HSE06 predicts that the Ti-Nb compound TiNb<sub>2</sub> (No. 65) has a density of electronic states g(E) within roughly 0.2 eV on either side of the Fermi level of 1.107 states/eV per atom.

PBEsol+SOC predicts that the Ta-Ru-Cu compound TaRu<sub>2</sub>Cu (No. 119) (with the lattice vectors of TaRu<sub>2</sub>Pt) has a density of electronic states g(E) within roughly 0.2 eV on either side of the Fermi level of 1.415 states/eV per atom, a maximum site-projected spin moment of 0.159 μB and a maximum on-site orbital magnetic moment (absolute value) of 0.012 μB.

r2SCAN+rVV10 predicts that WRuPtNi (I-4m2) has a density of electronic states g(E) within roughly 0.2 eV on either side of the Fermi level of 0.844 states/eV per atom and an average band velocity magnitude at E<sub>F</sub> of 3.324 10⁵ m/s.

SOGGA predicts that ZrHf3C4 (Cmmm) has a density of electronic states g(E) within roughly 0.2 eV on either side of the Fermi level of 0.145 states/eV per atom.